When the ligand-exchange pathway from IrCl₃ + Al(C₂H₅)₃ to Ir(C₂H₅)Cl₂ + Al(C₂H₅)₂Cl in the gas phase is calculated with ωB97X-D3(BJ), the Al-Cl distance (new bond in the second product) is 2.11 Å, the Al-Cl Mayer bond order (new bond in the second product) is 1.14 and the Hirshfeld charge on the Al in the second product is 0.56 e.
We ran ωB97X-D3(BJ) on the product complex of the gas-phase ligand exchange MoOCl3 + Al(N(CH3)2)3 → MoO(N(CH3)2)Cl2 + Al(N(CH3)2)2Cl (doublet) and found that its Al-Cl distance (bond that the reaction forms) is 2.13 Å and its Al-Cl Mayer bond order (bond that the reaction forms) is 1.16.